Calculated properties

Formula & Space group & Functional & Result \\
\hline
MoReTe4 & P-6m2 & optB88-vdW & density of states within about 0.2 eV of the Fermi level 0.668 states/eV per atom \\
orthorhombic TiSiO4 & Cmmm & GW (G0W0@LDA) & calculated band gap 2.9 eV \\